We ran hybrid DFT (HSE06) on O8TiW2 [C2/c] and found that its enthalpy of formation is -2.3 eV atom⁻¹.
When CuIn3P2Te2 [P-4m2] is calculated with DFT (r2SCAN), the enthalpy of formation is -0.4 eV atom⁻¹.
When LiMo6S8 [R-3] is calculated with DFT (r2SCAN), the enthalpy of formation is -0.9 eV atom⁻¹.
When Cu8Ga7O16Y [C2/m] is calculated with DFT-PBEsol, the enthalpy of formation is -1.5 eV atom⁻¹.
We ran r2SCAN+rVV10 on Sb3Se2Te2 [C2/m] and found that its enthalpy of formation is -0.1 eV atom⁻¹.
When Ge2MgNi2 [Cmcm] is calculated with DFT (r2SCAN), the enthalpy of formation is -0.2 eV atom⁻¹.
When Y2AuS [Cmcm] is calculated with DFT (r2SCAN), the enthalpy of formation is -1.6 eV atom⁻¹.
When RuZr2 [P4/mmm] is calculated with DFT (r2SCAN), the enthalpy of formation is -0.5 eV atom⁻¹.
When AlGa4N5 [I-4m2] is calculated with DFT (r2SCAN), the enthalpy of formation is -0.8 eV atom⁻¹.
We ran DFT (r2SCAN) on Ga8GeO28Si7 [P1] and found that its enthalpy of formation is -2.5 eV atom⁻¹.
When C5Y3 [P4/mmm] is calculated with DFT (r2SCAN), the enthalpy of formation is -0.4 eV atom⁻¹.
When CuHo2Sb4 [P-4m2] is calculated with r2SCAN+rVV10, the enthalpy of formation is -0.8 eV atom⁻¹.
When Zr3C2H [P-3m1] is calculated with DFT (r2SCAN), the enthalpy of formation is -0.8 eV atom⁻¹.
When Mn4O8Sr [I4/m] is calculated with DFT (r2SCAN), the enthalpy of formation is -2.2 eV atom⁻¹.
We ran DFT (r2SCAN) on Au5InSr [I-4m2] and found that its enthalpy of formation is -0.5 eV atom⁻¹.
When BaZnGeSe4 [Ama2] is calculated with DFT (r2SCAN), the enthalpy of formation is -1.1 eV atom⁻¹.